Simulation summary

Calculations on Na1 P2 S6 Sb1 (P2$_{1}$) with DFT (r2SCAN) (remark: signs depend on the cell's orientation) yield an ionic Pockels coefficient r22 of -6.77 pm/V, an ionic Pockels coefficient r12 of -7.97 pm/V, an ionic Pockels coefficient r61 of -4.07 pm/V, an ionic Pockels coefficient r52 of 3.93 pm/V, an ionic Pockels coefficient r41 of 1.94 pm/V and an ionic Pockels coefficient r43 of -1.74 pm/V.

With DFT (r2SCAN), we obtain for CaTiTeO6 (P312) (remark: signs depend on the cell's orientation) an ionic Pockels coefficient r22 of -3.31 pm/V and an ionic Pockels coefficient r41 of 0.83 pm/V.

Calculations on half-Heusler ErNiSb (F$\bar{4}$3m) with DFT (r2SCAN) (remark: signs depend on the cell's orientation) yield an ionic Pockels coefficient r41 of -0.72 pm/V.

With r²SCAN and r²SCAN+rVV10, we obtain for boron nitride (BN) (Fmm2) (remark: signs depend on the cell's orientation) an ionic Pockels coefficient r33 of -1.30 pm/V, an ionic Pockels coefficient r13 of 1.25 pm/V, an ionic Pockels coefficient r51 of 1.24 pm/V, an ionic Pockels coefficient r23 of 0.25 pm/V and an ionic Pockels coefficient r42 of 0.14 pm/V.

Calculations on Ti2FeNiSb2 (R3m) with DFT (r2SCAN) (remark: signs depend on the cell's orientation) yield an ionic Pockels coefficient r33 of -0.08 pm/V, an ionic Pockels coefficient r13 of 0.84 pm/V, an ionic Pockels coefficient r22 of 0.81 pm/V and an ionic Pockels coefficient r51 of 0.58 pm/V.

With DFT (r2SCAN), we obtain for ordered AgAlSe$_{1.5}$S$_{0.5}$ (C2) (remark: signs depend on the cell's orientation) an ionic Pockels coefficient r43 of -1.03 pm/V, an ionic Pockels coefficient r12 of 1.06 pm/V, an ionic Pockels coefficient r61 of 0.82 pm/V, an ionic Pockels coefficient r32 of -0.59 pm/V, an ionic Pockels coefficient r63 of -0.62 pm/V and an ionic Pockels coefficient r52 of -0.45 pm/V.

With DFT (r2SCAN), we obtain for γ-silver sulfide iodide (remark: signs depend on the cell's orientation) an ionic Pockels coefficient r11 of 2.90 pm/V, an ionic Pockels coefficient r33 of 0.93 pm/V, an ionic Pockels coefficient r51 of 1.07 pm/V, an ionic Pockels coefficient r22 of 0.86 pm/V, an ionic Pockels coefficient r13 of -0.14 pm/V and an ionic Pockels coefficient r41 of 0.31 pm/V.

With DFT (r2SCAN), we obtain for O3 Pb1 Rb2 (Cmc2$_{1}$) (remark: signs depend on the cell's orientation) an ionic Pockels coefficient r23 of 1.28 pm/V, an ionic Pockels coefficient r42 of 1.00 pm/V, an ionic Pockels coefficient r51 of -0.97 pm/V, an ionic Pockels coefficient r13 of -0.31 pm/V and an ionic Pockels coefficient r33 of -0.63 pm/V.

Calculations on Cu1 Ga1 Ge1 Te4 (I$\bar{4}$) with r²SCAN and r²SCAN+rVV10 (remark: signs depend on the cell's orientation) yield an ionic Pockels coefficient r41 of 0.43 pm/V, an ionic Pockels coefficient r63 of 0.27 pm/V, an ionic Pockels coefficient r51 of 1.19 pm/V and an ionic Pockels coefficient r13 of 0.11 pm/V.

Calculations on Ta9NbO25 (I-4) with DFT (r2SCAN) (remark: signs depend on the cell's orientation) yield an ionic Pockels coefficient r41 of 0.30 pm/V, an ionic Pockels coefficient r63 of 0.14 pm/V, an ionic Pockels coefficient r13 of -0.14 pm/V and an ionic Pockels coefficient r51 of 0.03 pm/V.

Calculations on As1 Ga1 Se1 Si1 (P3m1) with r²SCAN and r²SCAN+rVV10 (remark: signs depend on the cell's orientation) yield an ionic Pockels coefficient r51 of -0.24 pm/V, an ionic Pockels coefficient r13 of -0.12 pm/V, an ionic Pockels coefficient r22 of 0.08 pm/V and an ionic Pockels coefficient r33 of -0.59 pm/V.

With DFT (r2SCAN), we obtain for potassium difluoroiodate (KIO$_{2}$F$_{2}$) (Pca2$_{1}$) (remark: signs depend on the cell's orientation) an ionic Pockels coefficient r33 of 3.58 pm/V, an ionic Pockels coefficient r42 of 1.15 pm/V, an ionic Pockels coefficient r13 of 0.82 pm/V, an ionic Pockels coefficient r23 of -0.01 pm/V and an ionic Pockels coefficient r51 of 0.31 pm/V.